rhombohedral InGaPSb (R3m), -1.5% biaxial strain in the (0001) plane | DFT-PBEsol | energy relative to the unstrained structure: 4.391 meV per atom | mean in-plane stress (negative in compression): -1.698 GPa
orthorhombic YReOs2Si2 (Cmmm), at 6 GPa | DFT-PBE | cell volume per atom: 16.1 Å3/atom